First-principles data

The (11-20) surface plane of In3PSb2 (P3m1, trigonal) (6.8 Å thick layer) was studied in PBE+D3 (remark: doubtful: it includes the strain energy of another functional's geometry), where its surface energy equals 0.53 J/m². The (010) surface of Fe5Co (Cmmm) (17.9 Å film) was studied in BLYP (remark: doubtful: it includes the strain energy of another functional's geometry), where its surface energy equals 2.00 J/m². The (110) surface plane of L21 MnNi2Al (8.1 Å thick layer) was studied in CHGNet 0.3.0 (machine-learned potential), where its surface energy equals 1.14 J/m². Within DFT (PBE), the (10-10) surface plane of In2BiTe3 (P-3m1, trigonal) (11.5 Å thick layer) (remark: doubtful: it includes the strain energy of another functional's geometry) is found to have a surface energy of 0.26 J/m².